Simulation summary

According to r2SCAN+rVV10, a Ge atom occupying a Se lattice site in orthorhombic antimony triselenide (Pnma) (on the 4c site with 3 Sb neighbours at a mean 2.87 Å) has a distance between Ge and its nearest neighbor Se in the +4 charge state of 2.51 Å, a Ge off-site displacement, q = +4 of 1.78 Å, a distance between Ge and its nearest neighbor Se in the +2 charge state of 2.45 Å, a Ge off-site displacement, q = +2 of 0.63 Å, a distance between Ge and its nearest neighbor Se in the 0 charge state of 2.58 Å and a Ge off-site displacement, q = 0 of 0.76 Å.